Calculated properties

Within DFT (r2SCAN), Pd3Al4 (space group Cmmm) is found to have an energy of formation of -0.74 eV per atom.

Within DFT (r2SCAN), the (0001) surface of Y5Zr2N6F2 (space group R-3m) is found to have a work function of 2.67 eV.

SiOTe (space group P21/c) was studied in r2SCAN+rVV10, where its density equals 3.80 g/cm³, its energy above competing phases equals 151 meV/atom and its cohesive energy equals 4.81 eV/atom.

InY3As2Te2 (space group P63/mmc) was studied in DFT (r2SCAN), where its shear modulus equals 34 GPa and its Young's modulus equals 83 GPa.